Ir2VNbO8 in Immm, #71 | SevenNet-0 (machine-learned potential) | mean atomic volume 11.3 A^3/atom
Ni4Co in Immm, #71 | DFT-PBEsol | mean atomic volume 10.4 A^3/atom
KRb2CsH4 in P4/mmm, #123 | PBEsol+D3(BJ) | mean atomic volume 24.7 A^3/atom
SrLiP in P-6m2, #187 | DFT (LDA) | mean atomic volume 21.1 A^3/atom